Computed values

Compound, System, Method, Remark, "Change in apparent activation energy relative to the clean surface, both measured from the gas phase [eV]"
Rh(111) surface step CH3OH(a) → CH2OH(a) + H(a) (1.9 MeCp/nm² preadsorbed), 1.57 nm² surface supercell, rev-vdW-DF2, this method missed its lab check on clean surfaces' barriers; it binds differently on the clean surface; the clean surface's cell may differ in width, 0.07
reaction MoHCp(CO)3* → MoCp(CO)3* + H* on Mo(110) precovered with 1.7 (Cp) per nm², 1.75 nm² surface supercell, optB88-vdW//rev-vdW-DF2, the same calculation in rev-vdW-DF2 missed its lab check on clean surfaces' barriers; the clean surface's value is doubtful, -0.20
O abstraction from HCHO* forming CH2* and O* on Ir(111) functionalized with 3.1 acac per nm², "1.61 nm² cell, acac: acetylacetonate", optB88-vdW//rev-vdW-DF2, "the same calculation in rev-vdW-DF2 missed its lab check on clean surfaces' barriers; the layer has a lower arrangement that the search missed; the barrier may be too high, as the path starts above the reactants' lowest state; the search may have missed a lower arrangement of the layer; the clean surface's cell may differ in width", 0.87
the reaction Ru(CH2CHCHCH2)(PhEt)* → Ru(CH2CHCCH2)(PhEt)* + H* on Ru(10-15) precovered with 11.8 H per nm², "1.69 nm² cell, PhEt: ethylbenzene", rev-vdW-DF2, this method missed its lab check on clean surfaces' barriers; it binds differently on the clean surface, 1.60
surface reaction Si3H8_ad → SiH3SiHSiH3_ad + H_ad on Si-terminated TaSi2(10-12) in the presence of 15.7 coadsorbed F per nm², 1.53 nm² surface supercell, RPBE//rev-vdW-DF2, "the layer has a lower arrangement that the search missed; the surface itself rearranges; counts from the reactant's rearranged layer; the top may be too high, as its layer is in a higher form than the reactant's; the search may have missed a lower arrangement of the layer; may include a further rebuilding of the surface; it binds differently on the clean surface", 2.48